Computed values

[GW (G0W0@r2SCAN)] K2PdO2 [Immm]: calculated electronic band gap = 3.68 eV
[the study of a defect (r2SCAN+rVV10, against HSE06's band edges)] trigonal NaLi2LaBi2 [P-3m1], H at an interstitial site: E_f(defect) at EF = (EV + EC)/2 for the most favorable chemical potentials = 0.92 eV
[r2SCAN meta-GGA] tetragonal Ag8Se [I4/mmm], (211) slab: workfunction = 4.49 eV
[r2SCAN meta-GGA] monoclinic ErCuW2O8 [P2/c]: ε_elec from r2SCAN = 6.33